Calculated properties

PBEsol + Kubo-Greenwood predicts that a-Ru30Al45N25 (melt-quenched, atoms at rest) (remark: the same calculation in r2SCAN missed its lab check on glasses; the true value may be far higher, owing to localization; its elements have begun to separate, so it may depend on the cell's size; not fully relaxed; a learned potential made the glass) has a residual (temperature-independent) part of the resistivity of 421 μΩ cm. harmonic transition-state theory on optB88-vdW//rev-vdW-DF2 predicts that H–I bond cleavage (HI* → H* + I*) on the O-covered (14.5 atoms/nm²) Si termination of tetragonal MoSi2(112) (1.24 nm² cell) (remark: the same calculation in rev-vdW-DF2 missed its lab check on clean surfaces' barriers; the surface itself rearranges; the layer rearranges into a lower form than its reference; the layer has a lower arrangement that the search missed; may include a further rebuilding of the surface) has a log10 of the reverse reaction rate per site in s⁻¹ at unit coverages and 300 °C of -8.1.